Relaxed structures from a DFT study of Mo on Ga's site in Ga3AlAs4 (P-43m)

They can include metastable forms and reference structures, such as a clean host or a free molecule. Learned potentials proposed many of the starting structures, and made any amorphous part.

A periodic cell (Al6As24Ga17Mo, charge -1, net moment 4 μB), relaxed in DD-RSH-CAM with forces of up to 0.15 eV/Å left:
48
Lattice="-5.6712 -5.6712 5.6712 -5.6712 5.6712 5.6712 -5.6712 0 -11.3425" pbc="T T T"
As -7.076 -1.376 -9.914
Ga -8.518 0.027 -8.479
As -9.91 -1.428 -7.076
As -7.191 1.413 -6.978
Al -11.325 -5.642 -5.677
Ga -8.426 -2.846 -5.725
Al -5.691 0.025 -5.663
Ga -8.586 2.828 -5.617
As -9.847 -4.23 -4.359
As -7.061 -1.424 -4.248
As -9.962 1.38 -4.214
Mo -11.347 -2.906 -2.815
Ga -5.669 -2.84 -2.815
Ga -8.505 -0.035 -2.81
Ga -2.839 -0.012 -2.84
Ga -11.343 2.84 -2.834
As -12.718 1.377 -1.455
As -7.082 -4.257 -1.395
As -4.258 -1.41 -1.395
As -7.084 1.429 -1.429
As -9.935 4.297 -1.429
As -9.858 -1.439 -1.341
Al -11.315 -0.026 -0.006
Al -5.684 0.011 0.004
Ga -8.518 2.854 -0.022
Ga -8.456 -2.816 0.051
As -9.915 -4.256 1.415
As -12.774 -1.416 1.4
As -9.932 1.43 1.409
As -4.256 1.415 1.393
As -7.08 4.262 1.396
As -7.048 -1.402 1.465
Ga -11.353 -2.829 2.804
Ga -14.175 0.038 2.803
Ga -8.5 0.028 2.836
Ga -5.667 2.833 2.817
Ga -5.658 -2.843 2.866
As -7.103 -4.265 4.249
As -9.955 -1.398 4.208
As -7.067 1.427 4.266
As -4.278 4.252 4.251
Ga -8.549 -2.821 5.617
Al -11.326 0.008 5.667
Al -5.682 -0.033 5.679
Ga -8.489 2.852 5.69
As -7.13 -1.462 7.012
As -9.918 1.419 7.098
Ga -8.493 -0.046 8.477

A periodic cell (Al6As24Ga17Mo, charge -2, net moment 3 μB), relaxed in DD-RSH-CAM:
48
Lattice="-5.6712 -5.6712 5.6712 -5.6712 5.6712 5.6712 -5.6712 0 -11.3425" pbc="T T T"
As -7.068 -1.378 -9.925
Ga -8.49 0.033 -8.465
As -9.909 -1.413 -7.079
As -7.138 1.455 -7.006
Al -11.315 -5.638 -5.677
Ga -8.435 -2.855 -5.73
Al -5.683 0.027 -5.681
Ga -8.563 2.826 -5.634
As -9.897 -4.176 -4.343
As -7.058 -1.422 -4.268
As -9.951 1.385 -4.226
Mo -11.34 -2.821 -2.812
Ga -5.66 -2.827 -2.83
Ga -8.496 -0.034 -2.815
Ga -2.829 0.005 -2.847
Ga -11.336 2.836 -2.844
As -12.717 1.377 -1.464
As -4.252 -1.392 -1.409
As -7.069 1.441 -1.44
As -9.93 4.297 -1.439
As -9.838 -1.443 -1.333
Ga -8.431 -2.826 0.048
Al -11.307 -0.017 -0.024
Al -5.665 0.032 -0.004
Ga -8.508 2.867 -0.036
As -9.91 -4.256 1.403
As -12.761 -1.399 1.387
As -9.922 1.443 1.396
As -4.245 1.418 1.409
As -7.075 4.276 1.392
As -7.038 -1.374 1.453
Ga -11.341 -2.813 2.787
Ga -8.5 0.04 2.827
Ga -14.197 0.051 2.763
Ga -5.663 2.848 2.816
Ga -5.657 -2.822 2.862
As -7.088 -4.26 4.247
As -9.959 -1.375 4.207
As -12.753 1.412 4.244
As -7.069 1.438 4.257
Ga -8.556 -2.824 5.604
Al -11.334 0.032 5.658
Al -5.678 -0.021 5.673
Ga -8.489 2.865 5.681
As -7.117 -1.472 6.985
As -9.919 1.436 7.091
Ga -8.482 -0.047 8.447
As -9.933 -1.412 9.921

A periodic cell (Al6As24Ga17Mo, charge -2, net moment 5 μB), relaxed in DD-RSH-CAM:
48
Lattice="-5.6712 -5.6712 5.6712 -5.6712 5.6712 5.6712 -5.6712 0 -11.3425" pbc="T T T"
As -7.078 -1.395 -9.929
Ga -8.514 -0.016 -8.464
As -9.942 -1.443 -7.057
As -7.126 1.352 -7.048
Ga -8.487 -2.876 -5.66
Al -5.704 -0.009 -5.677
Ga -8.509 2.794 -5.701
As -9.881 -4.307 -4.309
As -9.932 1.418 -4.251
As -7.077 -1.429 -4.23
Mo -11.336 -2.815 -2.828
Ga -5.674 -2.824 -2.803
Ga -8.497 0.011 -2.816
Ga -2.827 0.018 -2.847
Ga -11.335 2.836 -2.844
As -7.105 -4.257 -1.422
As -4.248 -1.388 -1.407
As -9.857 -1.344 -1.36
As -12.736 1.418 -1.438
As -7.048 1.457 -1.435
As -9.921 4.278 -1.432
Ga -8.489 -2.785 0
Al -16.965 -0.01 -0.01
Al -11.309 0.01 -0.02
Al -5.662 0.035 0.002
Ga -8.509 2.851 -0.022
As -9.915 -4.261 1.381
As -12.728 -1.44 1.367
As -7.062 -1.379 1.437
As -4.222 1.417 1.402
As -9.942 1.457 1.423
As -7.076 4.282 1.385
Ga -11.314 -2.817 2.792
Ga -14.161 -0.012 2.768
Ga -8.498 0.054 2.827
Ga -5.65 2.852 2.786
Ga -5.681 -2.821 2.858
As -9.935 -1.379 4.218
As -7.052 1.459 4.228
As -7.08 -4.263 4.27
Ga -8.504 -2.786 5.649
Al -11.336 0.037 5.651
Al -5.687 0.011 5.672
Ga -8.489 2.852 5.672
As -7.127 -1.354 7.014
As -9.944 1.453 7.087
Ga -8.491 0.006 8.462
As -9.915 -1.424 9.885

A periodic cell (Al6As24Ga17Mo, net moment 3 μB), relaxed in DD-RSH-CAM:
48
Lattice="-5.6712 -5.6712 5.6712 -5.6712 5.6712 5.6712 -5.6712 0 -11.3425" pbc="T T T"
As -7.077 -1.385 -9.92
As -7.205 1.425 -6.976
Al -11.336 -5.643 -5.671
Ga -8.429 -2.812 -5.741
Al -11.34 -0.015 -5.654
Al -5.676 0.021 -5.666
Ga -8.583 2.862 -5.6
As -9.821 -4.224 -4.351
As -7.064 -1.415 -4.257
As -12.734 -1.442 -4.229
As -9.958 1.405 -4.224
Mo -11.35 -2.98 -2.822
Ga -14.176 -0.013 -2.831
Ga -8.499 -0.009 -2.844
Ga -2.834 -0.006 -2.837
Ga -11.342 2.848 -2.833
As -9.938 -1.438 -1.448
As -4.254 -1.416 -1.408
As -12.723 1.404 -1.444
As -7.083 1.418 -1.428
As -9.931 4.287 -1.423
Ga -8.502 -2.835 -0.007
Al -11.336 -0.017 -0.018
Al -5.673 0.007 -0.005
Ga -8.511 2.844 -0.018
As -9.916 -4.254 1.413
As -12.744 -1.416 1.415
As -7.086 -1.408 1.409
As -9.926 1.411 1.399
As -4.261 1.415 1.412
As -7.083 4.255 1.407
Ga -11.327 -2.833 2.833
Ga -5.68 -2.838 2.836
Ga -14.16 0.012 2.821
Ga -8.502 0.009 2.834
Ga -2.855 0.004 2.849
Ga -11.331 2.83 2.836
Ga -5.676 2.834 2.836
As -7.094 -4.255 4.255
As -9.92 -1.405 4.26
As -4.268 -1.422 4.258
As -12.746 1.413 4.26
As -7.079 1.411 4.27
As -4.276 4.263 4.26
Ga -8.506 -2.834 5.675
Al -11.335 0.005 5.676
Ga -8.496 2.844 5.685
As -9.921 1.414 7.096

A periodic cell (Al6As24Ga17Mo, net moment 3 μB), relaxed in HSE06:
48
Lattice="-5.6712 -5.6712 5.6712 -5.6712 5.6712 5.6712 -5.6712 0 -11.3425" pbc="T T T"
As -7.079 -1.386 -9.917
As -7.208 1.419 -6.977
Ga -8.431 -2.82 -5.744
Al -11.337 -0.01 -5.66
Al -5.674 0.019 -5.658
Ga -8.582 2.854 -5.596
As -9.817 -4.236 -4.352
As -7.074 -1.42 -4.261
As -12.745 -1.436 -4.24
As -9.955 1.403 -4.216
Mo -11.348 -2.977 -2.824
Ga -8.493 -0.008 -2.84
Ga -2.834 -0.006 -2.837
Ga -11.342 2.849 -2.835
As -12.726 1.404 -1.453
As -9.928 -1.432 -1.434
As -4.253 -1.419 -1.415
As -7.089 1.422 -1.42
As -9.931 4.286 -1.425
Ga -8.492 -2.836 0
Al -11.341 -0.01 -0.012
Al -5.672 0.004 -0.007
Ga -8.512 2.85 -0.013
As -9.913 -4.248 1.42
As -12.749 -1.42 1.417
As -7.083 -1.407 1.415
As -9.921 1.415 1.403
As -4.265 1.419 1.412
As -7.084 4.252 1.415
Ga -11.334 -2.836 2.836
Ga -5.674 -2.84 2.833
Ga -14.153 0.01 2.827
Ga -8.502 0.009 2.834
Ga -2.861 0.005 2.844
Ga -11.334 2.832 2.831
Ga -5.673 2.834 2.84
As -7.097 -4.249 4.25
As -9.924 -1.404 4.253
As -4.263 -1.425 4.256
As -12.742 1.417 4.259
As -7.084 1.414 4.266
As -4.264 4.257 4.262
Al -5.667 -5.648 5.662
Ga -8.515 -2.834 5.667
Al -11.337 0.003 5.679
Ga -8.495 2.85 5.68
As -9.917 1.422 7.088
Ga -8.511 -0.009 8.507

A periodic cell (Al6As24Ga17Mo, net moment 3 μB), relaxed in DD-RSH-CAM:
48
Lattice="-5.6712 -5.6712 5.6712 -5.6712 5.6712 5.6712 -5.6712 0 -11.3425" pbc="T T T"
As -7.227 1.307 -7.093
Ga -8.5 -2.842 -5.656
Al -5.685 0 -5.695
Ga -8.541 2.833 -5.677
Al -11.338 -0.014 -5.648
As -7.065 -1.417 -4.26
As -9.937 1.422 -4.25
As -9.954 -4.226 -4.234
As -12.741 -1.447 -4.235
Ga -2.861 -0.003 -2.851
Ga -8.411 0.088 -2.872
Ga -11.353 2.836 -2.832
Mo -11.349 -2.836 -2.676
As -4.265 -1.422 -1.418
As -9.797 -1.307 -1.445
As -12.759 1.415 -1.41
As -7.028 1.473 -1.418
As -9.928 4.264 -1.426
Ga -8.483 -2.829 -0.015
Al -11.315 0.012 -0.022
Al -5.671 0.006 -0.008
Al -0.029 0.016 0.022
Ga -8.505 2.844 -0.012
As -9.934 -4.244 1.382
As -12.743 -1.412 1.374
As -7.075 -1.414 1.413
As -9.914 1.418 1.412
As -4.278 1.412 1.423
As -7.093 4.264 1.413
Ga -5.701 -2.871 2.842
Ga -11.309 -2.797 2.816
Ga -2.93 -0.089 2.819
Ga -14.174 -0.006 2.812
Ga -8.487 0.009 2.834
Ga -11.341 2.825 2.835
Ga -5.681 2.847 2.843
As -7.123 -4.276 4.257
As -4.307 -1.473 4.283
As -9.901 -1.397 4.256
As -12.751 1.397 4.25
As -7.071 1.409 4.269
Ga -8.516 -2.845 5.683
Al -11.341 -0.008 5.668
Ga -8.509 2.825 5.664
As -9.933 1.405 7.083
As -7.102 4.245 7.085
Ga -8.511 -0.003 8.512
As -9.95 -1.392 9.941

A periodic cell (Al6As24Ga17Mo, charge +1, atomic moments summing to 1.8 μB), relaxed in HSE06:
48
Lattice="-5.6712 -5.6712 5.6712 -5.6712 5.6712 5.6712 -5.6712 0 -11.3425" pbc="T T T"
As -7.099 1.41 -7.082
Ga -8.484 -2.808 -5.689
Al -11.323 0.016 -5.684
Al -5.639 -0.002 -5.664
Ga -8.526 2.864 -5.65
As -7.073 -1.413 -4.258
As -9.927 1.421 -4.254
As -9.922 -4.251 -4.249
Ga -8.478 0.023 -2.866
Mo -11.348 -2.824 -2.827
Ga -14.201 0.021 -2.807
Ga -2.831 -0.012 -2.836
Ga -11.34 2.845 -2.834
As -9.913 -1.405 -1.412
As -4.249 -1.42 -1.413
As -12.755 1.423 -1.416
As -7.081 1.416 -1.418
As -9.919 4.248 -1.411
Ga -8.484 -2.864 0.015
Al -11.358 0.017 0.013
Al -5.67 -0.006 -0.006
Al -0.028 -0.001 -0.003
Ga -8.502 2.825 0.001
As -9.916 -4.255 1.425
As -12.751 -1.414 1.421
As -7.088 -1.415 1.412
As -9.919 1.411 1.42
As -4.262 1.413 1.413
As -7.086 4.25 1.411
Ga -11.333 -2.837 2.838
Ga -5.675 -2.838 2.83
Ga -8.502 -0.008 2.836
Ga -2.849 -0.019 2.808
Ga -11.33 2.835 2.838
Ga -5.678 2.835 2.831
Ga -14.162 -0.015 2.864
As -7.089 -4.255 4.246
As -9.922 -1.414 4.255
As -4.26 -1.419 4.254
As -12.744 1.414 4.256
As -7.086 1.413 4.251
As -4.267 4.259 4.26
Ga -8.524 -2.863 5.651
Al -11.339 -0.006 5.676
Ga -8.507 2.825 5.667
As -7.096 -1.407 7.083
As -9.927 1.416 7.087
As -7.089 4.246 7.084

A periodic cell (Al6As24Ga17Mo, atomic moments summing to 0.9 μB), relaxed in HSE06:
48
Lattice="-5.6712 -5.6712 5.6712 -5.6712 5.6712 5.6712 -5.6712 0 -11.3425" pbc="T T T"
Ga -8.506 -0.018 -8.501
As -7.088 1.408 -7.086
Ga -8.485 -2.834 -5.684
Al -11.327 0.002 -5.67
Al -5.648 -0.004 -5.675
Ga -8.511 2.836 -5.665
As -9.915 -4.254 -4.258
As -7.071 -1.415 -4.262
As -9.919 1.416 -4.253
As -12.754 4.247 -4.256
Mo -11.341 -2.839 -2.834
Ga -8.482 0.008 -2.843
Ga -2.824 -0.01 -2.839
Ga -11.334 2.834 -2.836
As -9.913 -1.419 -1.427
As -4.246 -1.422 -1.417
As -12.751 1.414 -1.423
As -7.064 1.421 -1.428
As -9.912 4.249 -1.42
Ga -8.487 -2.843 -0.004
Al -11.34 -0.001 -0.008
Al -5.662 -0.003 -0.005
Al -0.006 -0.003 0
Ga -8.497 2.824 -0.008
As -9.904 -4.261 1.411
As -12.741 -1.424 1.408
As -7.081 -1.418 1.413
As -9.92 1.411 1.413
As -4.25 1.405 1.415
As -7.077 4.249 1.406
Ga -11.319 -2.838 2.822
Ga -5.674 -2.839 2.835
Ga -14.165 -0.014 2.821
Ga -8.498 -0.005 2.83
Ga -11.334 2.831 2.834
Ga -5.663 2.831 2.829
As -9.915 -1.418 4.249
As -12.748 1.405 4.249
As -7.086 -4.259 4.252
As -4.258 -1.426 4.258
As -7.077 1.41 4.251
As -4.256 4.255 4.256
Ga -8.51 -2.844 5.664
Al -11.333 -0.002 5.666
Ga -8.5 2.826 5.669
As -7.086 -1.42 7.087
As -9.927 1.418 7.089
Ga -8.512 0.005 8.504

A periodic cell (Al6As24Ga17Mo, charge -1), relaxed in HSE06:
48
Lattice="-5.6712 -5.6712 5.6712 -5.6712 5.6712 5.6712 -5.6712 0 -11.3425" pbc="T T T"
As -7.078 -1.403 -9.933
Ga -8.497 0.003 -8.485
As -9.926 -1.413 -7.082
As -7.079 1.43 -7.093
Ga -8.487 -2.841 -5.681
Al -5.678 0.007 -5.68
Ga -8.506 2.829 -5.679
As -9.92 -4.234 -4.263
As -12.74 -1.411 -4.257
As -7.075 -1.41 -4.255
As -9.923 1.428 -4.254
Mo -11.339 -2.831 -2.844
Ga -5.671 -2.825 -2.827
Ga -8.501 0.008 -2.832
Ga -2.826 0.013 -2.845
Ga -11.333 2.847 -2.841
As -9.931 -1.415 -1.436
As -4.248 -1.401 -1.415
As -12.746 1.425 -1.435
As -7.067 1.438 -1.438
As -9.914 4.273 -1.426
Ga -8.499 -2.804 -0.017
Al -16.99 0.011 -0.005
Al -11.32 0.013 -0.018
Al -5.667 0.019 -0.004
Ga -8.502 2.843 -0.018
As -9.905 -4.251 1.396
As -12.741 -1.41 1.393
As -7.078 -1.405 1.417
As -9.924 1.437 1.417
As -4.237 1.417 1.403
As -7.078 4.268 1.396
Ga -11.323 -2.824 2.804
Ga -5.673 -2.824 2.846
Ga -14.169 0.008 2.794
Ga -8.496 0.018 2.826
Ga -5.653 2.848 2.809
As -9.919 -1.404 4.233
As -7.068 1.438 4.237
As -7.09 -4.248 4.257
As -12.756 1.417 4.253
Ga -8.498 -2.802 5.667
Al -11.33 0.017 5.658
Al -5.673 0.013 5.67
Ga -8.494 2.845 5.668
As -9.928 1.44 7.087
Ga -8.499 0.007 8.482
As -9.922 -1.41 9.913

A periodic cell (Al6As24Ga17Mo, charge +3), relaxed in HSE06 with forces of up to 0.18 eV/Å left:
48
Lattice="-5.6712 -5.6712 5.6712 -5.6712 5.6712 5.6712 -5.6712 0 -11.3425" pbc="T T T"
As -7.034 1.469 -7.14
Ga -8.455 -2.754 -5.72
Al -11.304 0.023 -5.692
Al -5.594 -0.011 -5.65
Ga -8.548 2.917 -5.626
As -7.062 -1.406 -4.261
As -9.917 1.416 -4.263
As -12.753 4.234 -4.258
As -9.988 -4.191 -4.191
As -12.741 -1.453 -4.22
Ga -8.448 0.043 -2.892
Mo -11.345 -2.807 -2.826
Ga -2.831 -0.023 -2.835
Ga -11.336 2.84 -2.839
Ga -5.666 2.828 -2.808
As -9.942 -1.443 -1.445
As -4.243 -1.425 -1.417
As -12.761 1.423 -1.411
As -7.081 1.405 -1.401
As -9.925 4.235 -1.415
Ga -8.451 -2.9 0.043
Al -11.379 0.025 0.024
Al -5.657 -0.016 -0.011
Al -0.072 -0.009 -0.022
Ga -8.496 2.819 0.009
As -9.922 -4.24 1.437
As -12.742 -1.412 1.433
As -7.083 -1.404 1.404
As -9.903 1.393 1.408
As -4.277 1.426 1.431
As -7.094 4.245 1.416
Ga -5.671 -2.84 2.805
Ga -8.503 -0.023 2.837
Ga -2.873 -0.047 2.757
Ga -11.299 2.831 2.819
Ga -5.707 2.828 2.846
Ga -14.132 -0.042 2.918
As -7.085 -4.238 4.233
As -4.269 -1.416 4.247
As -12.726 1.432 4.239
As -9.929 -1.402 4.263
As -7.103 1.395 4.264
As -4.282 4.265 4.261
Ga -8.564 -2.901 5.618
Al -11.355 -0.015 5.68
Ga -8.515 2.819 5.661
As -9.929 1.405 7.073
Ga -8.562 0.044 8.564

A periodic cell (Al6As24Ga17Mo, charge -3, atomic moments summing to 3.3 μB), relaxed in HSE06:
48
Lattice="-5.6712 -5.6712 5.6712 -5.6712 5.6712 5.6712 -5.6712 0 -11.3425" pbc="T T T"
Ga -8.509 -0.031 -8.456
As -9.929 -1.463 -7.051
As -7.11 1.346 -7.045
Ga -8.485 -2.915 -5.662
Al -5.69 -0.028 -5.663
Ga -8.508 2.757 -5.696
As -9.888 -4.318 -4.305
As -4.231 1.394 -4.278
As -12.74 4.256 -4.25
As -7.08 -1.461 -4.239
As -9.931 1.391 -4.243
Mo -11.338 -2.835 -2.838
Ga -8.485 -0.011 -2.811
Ga -2.827 -0.015 -2.844
Ga -11.333 2.799 -2.842
As -9.856 -1.383 -1.367
As -4.257 -1.398 -1.408
As -12.736 1.39 -1.442
As -7.049 1.451 -1.427
As -9.922 4.261 -1.438
Ga -8.479 -2.802 0.002
Al -16.972 -0.027 -0.021
Al -11.3 -0.006 -0.016
Al -5.662 0.015 0.007
Ga -8.508 2.856 -0.019
As -12.733 -1.459 1.359
As -7.054 -1.394 1.448
As -9.92 1.434 1.423
As -4.216 1.395 1.405
As -7.071 4.271 1.394
Ga -11.317 -2.828 2.785
Ga -14.154 -0.029 2.765
Ga -8.496 0.018 2.832
Ga -5.649 2.826 2.791
Ga -5.678 -2.832 2.868
Ga -11.343 2.825 2.861
As -9.943 -1.397 4.216
As -12.773 1.394 4.248
As -7.067 1.44 4.232
As -4.24 4.211 4.224
As -7.088 -4.282 4.26
Ga -8.506 -2.805 5.649
Al -11.336 0.013 5.651
Al -5.687 -0.005 5.666
Ga -8.487 2.857 5.668
As -7.131 -1.381 7.017
As -9.943 1.451 7.079
Ga -8.507 -0.009 8.46

A periodic cell (Al6As24Ga17Mo, charge -2, atomic moments summing to 0.6 μB), relaxed in HSE06:
48
Lattice="-5.6712 -5.6712 5.6712 -5.6712 5.6712 5.6712 -5.6712 0 -11.3425" pbc="T T T"
Ga -8.512 -0.019 -8.473
As -9.932 -1.438 -7.074
As -7.143 1.394 -7.036
Ga -8.467 -2.866 -5.694
Al -5.689 -0.009 -5.67
Ga -8.525 2.82 -5.663
Al -11.345 -0.027 -5.64
As -9.886 -4.227 -4.286
As -7.079 -1.431 -4.25
As -12.741 4.264 -4.258
As -12.688 -1.475 -4.22
As -9.926 1.406 -4.237
Mo -11.362 -2.963 -2.821
Ga -8.515 -0.032 -2.81
Ga -2.827 -0.004 -2.844
Ga -11.331 2.821 -2.839
As -9.964 -1.481 -1.487
As -12.734 1.396 -1.453
As -4.253 -1.414 -1.407
As -7.066 1.436 -1.444
As -9.915 4.269 -1.431
Al -11.302 -0.029 -0.056
Ga -8.51 -2.803 -0.04
Al -16.972 0.011 -0.002
Al -5.673 0.018 -0.001
Ga -8.504 2.836 -0.021
As -9.898 -4.265 1.392
As -12.729 -1.426 1.384
As -7.08 -1.419 1.415
As -9.932 1.418 1.406
As -4.237 1.404 1.405
As -7.072 4.259 1.392
Ga -11.313 -2.834 2.803
Ga -5.676 -2.842 2.846
Ga -14.161 0 2.774
Ga -8.489 0.023 2.824
Ga -11.344 2.829 2.842
Ga -5.651 2.834 2.814
As -9.905 -1.412 4.232
As -7.097 -4.265 4.258
As -12.752 1.398 4.254
As -7.054 1.419 4.25
Ga -8.481 -2.798 5.686
Al -11.319 0.011 5.655
Ga -8.487 2.838 5.67
As -9.92 1.429 7.09
Ga -8.472 -0.036 8.455
As -9.92 -1.422 9.912

A periodic cell (Al6As24Ga17Mo, charge +2, atomic moments summing to 1 μB), relaxed in HSE06 with forces of up to 0.13 eV/Å left:
48
Lattice="-5.6712 -5.6712 5.6712 -5.6712 5.6712 5.6712 -5.6712 0 -11.3425" pbc="T T T"
As -7.043 1.394 -7.133
Ga -8.473 -2.789 -5.702
Al -11.308 0.014 -5.698
Al -5.605 -0.013 -5.66
Ga -8.522 2.889 -5.65
As -7.061 -1.418 -4.267
As -9.907 1.409 -4.27
As -9.971 -4.264 -4.198
As -12.739 -1.409 -4.228
Ga -8.45 0.026 -2.884
Mo -11.344 -2.817 -2.827
Ga -14.217 0.027 -2.795
Ga -2.827 -0.015 -2.841
Ga -11.328 2.843 -2.843
As -9.931 -1.406 -1.449
As -4.242 -1.423 -1.42
As -12.755 1.417 -1.413
As -7.077 1.412 -1.42
As -9.908 4.236 -1.416
Ga -8.462 -2.891 0.017
Al -11.361 0.017 0.019
Al -5.66 -0.009 -0.018
Al -0.048 -0.008 -0.017
Ga -8.486 2.82 0.006
As -9.912 -4.249 1.427
As -12.733 -1.422 1.426
As -7.084 -1.409 1.397
As -9.905 1.402 1.411
As -4.268 1.413 1.419
As -7.081 4.249 1.412
Ga -5.674 -2.841 2.81
Ga -8.494 -0.015 2.832
Ga -2.856 -0.036 2.781
Ga -11.308 2.831 2.824
Ga -5.687 2.829 2.835
Ga -11.321 -2.841 2.852
Ga -14.14 -0.031 2.882
As -7.082 -4.251 4.232
As -4.262 -1.427 4.244
As -12.723 1.414 4.239
As -9.913 -1.406 4.262
As -7.087 1.404 4.255
As -4.273 4.257 4.257
Ga -8.536 -2.892 5.635
Al -11.338 -0.009 5.679
Ga -8.511 2.819 5.658
As -9.922 1.41 7.083
As -7.084 4.235 7.08

A periodic cell (Al6As24Ga17Mo, charge -1, atomic moments summing to 1.6 μB), relaxed in HSE06:
48
Lattice="-5.6712 -5.6712 5.6712 -5.6712 5.6712 5.6712 -5.6712 0 -11.3425" pbc="T T T"
As -7.083 -1.39 -9.915
Ga -8.524 0.004 -8.473
As -7.181 1.406 -6.979
Al -11.329 -5.652 -5.674
Ga -8.453 -2.836 -5.719
Al -11.342 -0.015 -5.651
Al -5.68 0.006 -5.656
Ga -8.562 2.845 -5.619
As -9.863 -4.221 -4.329
As -12.693 -1.462 -4.229
As -7.081 -1.419 -4.246
As -9.95 1.412 -4.223
Mo -11.36 -2.986 -2.808
Ga -8.523 -0.02 -2.813
Ga -2.833 0 -2.837
Ga -11.343 2.84 -2.83
As -9.966 -1.457 -1.453
As -4.258 -1.412 -1.409
As -12.735 1.405 -1.446
As -7.083 1.429 -1.434
As -9.925 4.285 -1.428
Ga -8.512 -2.808 -0.018
Al -11.331 -0.019 -0.027
Al -5.675 0.019 0.001
Ga -8.51 2.847 -0.018
As -9.908 -4.253 1.41
As -12.746 -1.418 1.412
As -7.087 -1.409 1.416
As -9.928 1.419 1.405
As -4.248 1.419 1.411
As -7.08 4.259 1.406
Ga -11.326 -2.832 2.824
Ga -5.684 -2.839 2.842
Ga -14.168 0.02 2.794
Ga -8.499 0.018 2.834
Ga -11.343 2.832 2.84
Ga -5.663 2.839 2.831
As -9.919 -1.406 4.249
As -7.102 -4.254 4.26
As -4.269 -1.43 4.259
As -12.756 1.413 4.262
As -7.074 1.423 4.262
Ga -8.492 -2.801 5.684
Al -11.331 0.015 5.669
Ga -8.498 2.848 5.681
As -9.92 1.426 7.099
Ga -8.476 -0.027 8.47
As -9.927 -1.408 9.922

A periodic cell (Al6As24Ga17Mo, charge +1, atomic moments summing to 1.9 μB), relaxed in DD-RSH-CAM:
48
Lattice="-5.6712 -5.6712 5.6712 -5.6712 5.6712 5.6712 -5.6712 0 -11.3425" pbc="T T T"
As -7.078 1.403 -7.073
Ga -8.519 -2.823 -5.714
Al -11.318 0.036 -5.693
Al -5.64 -0.027 -5.658
Ga -8.539 2.849 -5.678
As -9.924 -4.27 -4.256
As -12.735 -1.397 -4.265
As -7.092 -1.426 -4.268
As -9.911 1.401 -4.252
Ga -2.855 -0.006 -2.869
Ga -11.358 2.834 -2.873
Mo -11.337 -2.833 -2.832
Ga -5.669 -2.836 -2.833
Ga -14.184 0.008 -2.821
Ga -8.462 0.007 -2.826
Ga -5.669 2.836 -2.833
As -15.604 -1.395 -1.407
As -9.934 -1.396 -1.399
As -4.245 -1.421 -1.412
As -12.758 1.421 -1.424
As -7.068 1.413 -1.398
As -9.936 4.236 -1.422
Ga -8.495 -2.846 0.009
Al -11.382 0.023 0.02
Al -5.657 -0.013 0.001
Al -0.039 0.007 -0.018
Ga -8.505 2.833 -0.001
As -9.935 -4.249 1.405
As -12.767 -1.417 1.415
As -7.074 -1.418 1.416
As -1.414 -1.404 1.407
As -9.937 1.418 1.404
As -4.257 1.416 1.419
As -7.076 4.244 1.418
Ga -8.527 -0.006 2.802
Ga -2.834 -0.001 2.82
Ga -5.652 -2.839 2.857
Ga -14.153 -0.011 2.887
Ga -5.656 2.833 2.864
As -7.101 -4.255 4.241
As -7.098 1.406 4.248
As -9.919 -1.412 4.261
As -4.26 -1.395 4.255
As -12.738 1.414 4.273
Ga -8.497 -2.846 5.68
Al -11.336 -0.012 5.684
Ga -8.488 2.832 5.688
As -9.921 1.411 7.089

A periodic cell (Al6As24Ga17Mo, atomic moments summing to 0.9 μB), relaxed in DD-RSH-CAM with forces of up to 0.12 eV/Å left:
48
Lattice="-5.6712 -5.6712 5.6712 -5.6712 5.6712 5.6712 -5.6712 0 -11.3425" pbc="T T T"
As -7.077 1.401 -7.09
Ga -8.519 -2.831 -5.706
Al -11.327 0.015 -5.678
Al -5.655 -0.022 -5.678
Ga -8.527 2.83 -5.692
As -9.91 -4.269 -4.256
As -12.723 -1.416 -4.251
As -7.078 -1.426 -4.268
As -9.906 1.396 -4.253
As -4.263 1.416 -4.275
Ga -2.851 -0.002 -2.874
Ga -11.354 2.828 -2.878
Mo -11.327 -2.851 -2.835
Ga -14.165 -0.003 -2.839
Ga -8.459 -0.001 -2.81
As -15.594 -1.395 -1.409
As -9.927 -1.415 -1.424
As -4.238 -1.424 -1.417
As -12.75 1.42 -1.427
As -7.054 1.419 -1.402
As -9.929 4.24 -1.431
Ga -8.503 -2.836 -0.004
Al -11.357 0 -0.008
Al -5.654 -0.017 -0.002
Ga -8.5 2.836 -0.006
As -12.759 -1.421 1.401
As -7.073 -1.426 1.413
As -1.408 -1.403 1.402
As -9.933 1.412 1.393
As -4.262 1.413 1.413
As -7.066 4.245 1.414
Ga -11.342 -2.833 2.827
Ga -8.528 -0.01 2.8
Ga -2.836 0.002 2.826
Ga -11.334 2.829 2.836
Ga -5.648 -2.836 2.858
Ga -14.146 -0.003 2.862
Ga -5.65 2.836 2.868
As -7.09 -4.263 4.241
As -7.092 1.399 4.246
As -9.908 -1.43 4.258
As -4.257 -1.399 4.254
As -12.73 1.409 4.275
Al -5.679 -5.66 5.661
Ga -8.477 -2.844 5.695
Al -11.32 -0.014 5.673
Ga -8.484 2.827 5.69
As -9.919 1.409 7.093
